First-principles data

## LaI4 (P-1)
rev-vdW-DF2 results
vacuum potential step across an isolated monolayer: 0.00 eV
EA of an isolated monolayer: 4.779 eV